compound  case  theory  remark  result
Si(110):H (1 H per top Si)  etch step (*Si)(*SiH)2SiH → the surface without it + SiH2(g) (SiH2 leaving, with its neighbour's H), 1.25 nm² cell  HSE06-D3(BJ)//r2SCAN+rVV10  for the first to leave a perfect terrace; its k-points omit Γ, so the gap may be too wide  calculated gap of the thin slab with its surface states (after the step, with any gaseous product gone) 1.63 eV; highest occupied level of the slab (after the step, with any gaseous product gone, relative to vacuum) -5.54 eV; lowest unoccupied level of the slab (after the step, with any gaseous product gone, relative to vacuum) -3.90 eV
hydroxylated α-cristobalite SiO2(101) (single silanols, 4.9 OH/nm²)  reaction Si-O-H* + ZrCl4 → Si-O-ZrCl3* + HCl (next cycle's ligand exchange; following O-H* + SiCl4 → O-SiCl3* + HCl and then O-SiCl3* + H2O → O-SiCl2(OH)* + HCl and then O-SiCl2(OH)* + H2O → O-SiCl(OH)2* + HCl and then O-SiCl(OH)2* + H2O → O-Si(OH)3* + HCl; the grafted Si is bonded to one O of the surface), 1.63 nm² cell  HSE06-D3(BJ)//r2SCAN+rVV10  -  calculated gap of the thin slab with its surface states (before the step) 7.65 eV; highest occupied level of the slab (before the step, relative to vacuum) -8.89 eV; lowest unoccupied level of the slab (before the step, relative to vacuum) -1.24 eV; calculated gap of the thin slab with its surface states (at the transition state) 5.42 eV; calculated gap of the thin slab with its surface states (after the step, with any gaseous product gone) 5.74 eV; highest occupied level of the slab (after the step, with any gaseous product gone, relative to vacuum) -8.60 eV
Ge(100)-(2×1):H with one H per dimer atom  etch step (*Ge)2(*GeH)Ge• + SF4(g) → (*Ge)2(*GeH)GeF + SF3(g) (the dangling bond taking F from SF4), 1.28 nm² cell  HSE06-D3(BJ)//r2SCAN+rVV10  a structure isn't fully relaxed; its k-points omit Γ, so the gap may be too wide  calculated gap of the thin slab with its surface states (after the step, with any gaseous product gone) 1.75 eV; highest occupied level of the slab (after the step, with any gaseous product gone, relative to vacuum) -5.41 eV; lowest unoccupied level of the slab (after the step, with any gaseous product gone, relative to vacuum) -3.66 eV
clean In0.5Ga0.5As(110)  etch step CH3Cl(g) → CH3 (on 1 As) + Cl (on 1 In) (CH3Cl breaking its C-Cl bond), 1.46 nm² cell  HSE06-D3(BJ)//r2SCAN+rVV10  its k-points omit Γ, so the gap may be too wide; the alloy is an ordered stand-in  calculated gap of the thin slab with its surface states (before the step) 1.97 eV; highest occupied level of the slab (before the step, relative to vacuum) -5.54 eV; lowest unoccupied level of the slab (before the step, relative to vacuum) -3.56 eV; calculated gap of the thin slab with its surface states (at the transition state) 2.00 eV; calculated gap of the thin slab with its surface states (with the products adsorbed) 1.98 eV
amorphous Si3N4 with 4.3 NH2 and 4.3 NH per nm²  etch step (*N)Si(OH)3 + H2O(g) + H2O(g) → *NH + H2O(g) + Si(OH)4(g) (H2O breaking the last Si-N back bond, with a second H2O as the proton's relay; once the site has reacted with 2 H2O), at the Si that starts bonded to O at 1.63, O at 1.64, O at 1.64 and N at 1.71 Å, whose 1.71 Å bond breaks, 1.16 nm² cell  HSE06-D3(BJ)//r2SCAN+rVV10  its edge-sharing tetrahedra may be unusually reactive; one patch of a glass that a learned potential made; one site of one small amorphous model; the surface is metastable, as it has a lower form  calculated gap of the thin slab with its surface states (after the step, with any gaseous product gone) 4.25 eV; highest occupied level of the slab (after the step, with any gaseous product gone, relative to vacuum) -5.11 eV; lowest unoccupied level of the slab (after the step, with any gaseous product gone, relative to vacuum) -0.85 eV
bare a-InGaZnO4  etch step (*Br)(*OH)GaBr2 → the surface without it + GaBr3(g) (GaBr3 leaving; once the site has reacted with 3 HBr), at the Ga that starts bonded to O at 1.93, Br at 2.28, Br at 2.28 and Br at 2.39 Å, whose 1.93 Å bond breaks, 1.16 nm² cell  HSE06-D3(BJ)//r2SCAN+rVV10  one patch of a glass that a learned potential made  calculated gap of the thin slab with its surface states (before the step) 2.98 eV; highest occupied level of the slab (before the step, relative to vacuum) -7.90 eV; lowest unoccupied level of the slab (before the step, relative to vacuum) -4.93 eV; calculated gap of the thin slab with its surface states (after the step, with any gaseous product gone) 2.91 eV; highest occupied level of the slab (after the step, with any gaseous product gone, relative to vacuum) -7.87 eV; lowest unoccupied level of the slab (after the step, with any gaseous product gone, relative to vacuum) -4.96 eV
bare α-Al2O3(0001)  reaction Zr(NEtMe)4 → Zr(NEtMe)3* + NEtMe* (dissociative adsorption), 1.37 nm² cell  HSE06-D3(BJ)//r2SCAN+rVV10  -  calculated gap of the thin slab with its surface states (before the step) 6.16 eV; highest occupied level of the slab (before the step, relative to vacuum) -7.43 eV; lowest unoccupied level of the slab (before the step, relative to vacuum) -1.27 eV; calculated gap of the thin slab with its surface states (at the transition state) 3.60 eV; calculated gap of the thin slab with its surface states (with the products adsorbed) 3.08 eV
hydroxylated m-ZrO2(001) with 7.5 bridging OH per nm²  reaction O-Ti(NMe2)3* + H2O → O-Ti(NMe2)2(OH)* + HNMe2 (co-reactant's ligand exchange; following O-H* + Ti(NMe2)4 → O-Ti(NMe2)3* + HNMe2; the grafted Ti is bonded to two O and one OH of the surface), 1.07 nm² cell  HSE06-D3(BJ)//r2SCAN+rVV10  -  calculated gap of the thin slab with its surface states (before the step) 3.64 eV; highest occupied level of the slab (before the step, relative to vacuum) -5.44 eV; lowest unoccupied level of the slab (before the step, relative to vacuum) -1.80 eV; calculated gap of the thin slab with its surface states (at the transition state) 3.54 eV; calculated gap of the thin slab with its surface states (after the step, with any gaseous product gone) 3.79 eV; highest occupied level of the slab (after the step, with any gaseous product gone, relative to vacuum) -5.91 eV